First-principles data

According to LAK, NaC (sodium carbide) (Immm) (remark: doubtful: it includes the strain energy of another functional's geometry) has an energy relative to the I41/acd structure of 0.450 meV/atom.